Formula & Symmetry & Functional & Result \\
\hline
Ta$_{4}$SiTe$_{4}$ & Pbam & r²SCAN+rVV10 & interband contribution to ε$_{2}$ at 3 eV 9.7; interband contribution to ε$_{2}$ at 5 eV 7.4 \\
PtZnGa & P4$_{2}$/mmc & r²SCAN & interband contribution to ε$_{2}$ at 3 eV 5.9; interband contribution to ε$_{2}$ at 5 eV 4.7 \\
Mg$_{8}$Pd$_{2}$In$_{3}$ & Cmmm & r²SCAN & interband contribution to ε$_{2}$ at 3 eV 8.2; interband contribution to ε$_{2}$ at 5 eV 2.3 \\
Ta2RuAu & I4/mmm & r²SCAN & interband contribution to ε$_{2}$ at 3 eV 16; interband contribution to ε$_{2}$ at 5 eV 9.3 \\
CaAu$_{8}$Sn$_{3}$ & R3m & r²SCAN & interband contribution to ε$_{2}$ at 3 eV 13; interband contribution to ε$_{2}$ at 5 eV 6.0 \\
BaSrPdAl & R3m & r²SCAN+rVV10 & interband contribution to ε$_{2}$ at 0.5 eV 70; interband contribution to ε$_{2}$ at 0.75 eV 40; interband contribution to ε$_{2}$ at 1 eV 29; interband contribution to ε$_{2}$ at 1.25 eV 22; interband contribution to ε$_{2}$ at 1.5 eV 15; interband contribution to ε$_{2}$ at 2 eV 7.3 \\
Eu5V3O7S6 & Pmmn & r²SCAN & interband contribution to ε$_{2}$ at 3 eV 6.5; interband contribution to ε$_{2}$ at 5 eV 4.6 \\
Ca$_{4}$La$_{2}$As$_{3}$O$_{2}$ & I4/mmm & r²SCAN & interband contribution to ε$_{2}$ at 0.5 eV 0.44; interband contribution to ε$_{2}$ at 0.75 eV 3.4; interband contribution to ε$_{2}$ at 1 eV 1.4; interband contribution to ε$_{2}$ at 1.25 eV 0.66; interband contribution to ε$_{2}$ at 1.5 eV 0.54; interband contribution to ε$_{2}$ at 2 eV 1.7 \\